Calculated properties

Task: estimate the r2SCAN+rVV10 result for Al1 Br6 Rb1 [No. 1].
Answer: nearest neighbours (Al–Br) 2.30 Å, nearest neighbours (Br–Br) 2.39 Å and nearest neighbours (Rb–Br) 3.50 Å

Q: What does r²SCAN give for Ca5 Si7 [No. 189]?
A: The reflectance (450 nm) is 44 %, the reflectance (550 nm) is 38 %, the reflectance (633 nm) is 36 % and the reflectance (650 nm) is 36 %.

Task: estimate the r2SCAN+rVV10 result for CsNb4Br11 [Pmma].
Answer: bulk modulus 29 GPa

Q: What does r²SCAN give for Ti10GaSb5 [I422]?
A: The formation energy is -0.59 eV/atom.